Simulation summary

r²SCAN+D3(BJ)-ATM predicts that WSi₃O₈ (Immm) (remark: doubtful: the gap is so narrow that the bands may be inverted) has a mean electron effective mass of 2.21 electron masses.

r2SCAN meta-GGA predicts that CdZn₄Se₃Te₂ (Imm2) has a mean electron effective mass of 0.11 electron masses.

DFT-LDA predicts that CdHgIn2F10 (P-1) has a mean electron effective mass of 0.45 electron masses.

rVV10 predicts that C₂ZnN₂S₂ (P2₁/c) has a mean electron effective mass of 1.16 electron masses.

r2SCAN meta-GGA predicts that PbCdZn₆Se₈ (P4̄2m) has a mean electron effective mass of 0.22 electron masses.

TM predicts that Ba₂CaSiO₅ (P4̄2m) has a mean electron effective mass of 0.41 electron masses.

r²SCAN+rVV10 gives Rb2MnCl5Br (I4mm) a mean electron effective mass of 0.74 electron masses.

LDA+U predicts that NiC₂N₂Se₂ (C2/m) (remark: doubtful) has a mean electron effective mass of 1.04 electron masses.

GGA-PBEsol gives Al₂Ge₂O₇ (C2/m) a mean electron effective mass of 0.34 electron masses.

DFT-LDA predicts that K₂TlGaSe₆ (Cm) (remark: doubtful: the gap is so narrow that the bands may be inverted) has a mean electron effective mass of 0.27 electron masses.

DFT-LDA gives InAl₃AsPSb₂ (Cm) a mean electron effective mass of 0.20 electron masses.

r2SCAN meta-GGA gives CaOF (C2/m) a mean electron effective mass of 1.38 electron masses.